First-principles data

Q: What does r²SCAN+D3(BJ) give for Ta2W2SSe7 [Pm]?
A: The DOS near EF (about ±0.4 eV) is 0.317 states/eV per atom.

Task: estimate the GGA-PBE result for Mn substituting for Co in Ta4Co2N [Fd-3m] (1 in 8).
Answer: DOS near EF (about ±0.4 eV) 0.949 states/eV per atom, spin polarization P close to the Fermi level -7.90 %, net spin magnetisation per cell 6.255 μB and max. atomic spin moment ms 0.777 μB

Q: What does GGA-PBE give for Zr3VO8 [Immm] (remark: doubtful)?
A: The DOS near EF (about ±0.4 eV) is 0.286 states/eV per atom and the spin polarization P close to the Fermi level is 99.52 %.

Task: estimate the r²SCAN result for an Al-for-Mg substitution in Mg₂Sc intermetallic [P6₃/mmc] (with 25% aluminum).
Answer: DOS near EF (about ±0.4 eV) 0.869 states/eV per atom

Q: What does DFT-LDA give for a Ru-for-Ir substitution in IrCu₆Al intermetallic [P4/mmm] (1 out of 4)?
A: The DOS near EF (about ±0.4 eV) is 0.376 states/eV per atom.

Q: What does r²SCAN give for tantalum tungsten selenide (TaW₃Se₈) [Pmm2]?
A: The DOS near EF (about ±0.4 eV) is 0.242 states/eV per atom.

Task: estimate the optB88-vdW result for fcc rhodium.
Answer: DOS near EF (about ±0.4 eV) 1.438 states/eV per atom

Task: estimate the GGA-PBE result for a neutral Si interstitial in FeB-type HfSi [Pnma] (32-atom cell).
Answer: DOS near EF (about ±0.4 eV) 0.345 states/eV per atom

Q: What does GGA-PBEsol give for an Ag-for-Pt substitution (next to 2 Au and 10 Pt) in Pt₃Au intermetallic [Cmmm] (with 4.17% silver)?
A: The DOS near EF (about ±0.4 eV) is 1.041 states/eV per atom.

Task: estimate the GGA-PBEsol result for a neutral Ge vacancy in SiGe [C2/c] (32-atom cell).
Answer: DOS near EF (about ±0.4 eV) 0.217 states/eV per atom

Task: estimate the r²SCAN+SOC result for Ti substituting for W (next to 2 Ge and 8 Si) in W2MoGe2Si4 [Fmm2] (1 in 6).
Answer: DOS near EF (about ±0.4 eV) 0.224 states/eV per atom

Task: estimate the GGA-PBE result for a Ga-for-Si substitution (next to 1 Co, 6 Ni and 6 Si) in cobalt nickel silicide (CoNi₃Si₄) [R3] (1 out of 16).
Answer: DOS near EF (about ±0.4 eV) 0.344 states/eV per atom